{"formula": "Pb₄SSe₂Te", "sg": "I4̄m2, no. 119", "xc": "WC", "remark": "doubtful: it includes the strain energy of another functional's geometry", "ΔE_f [eV per atom]": -0.5}
{"formula": "SnInBiTe₄", "case": "atomically thin sheet, uniaxial strain ε_xx = +2%, x ∥ shortest lattice vector", "xc": "AM05", "calculated band gap [eV]": 0.3}
{"formula": "YbMn₂Ge₂", "sg": "I4/mmm, no. 139", "case": "biaxially strained by -1.6% in the (001) plane", "xc": "PBEsol", "remark": "not the ground state; 4f moments left out", "magnetic moment per atom [μ_B/atom]": 0.8}
{"formula": "ordered MgS₀.₅Se₀.₅", "sg": "I4̄2d, no. 122", "xc": "PET-OMat-S (machine-learned potential)", "ΔE_f [eV per atom]": -1.3}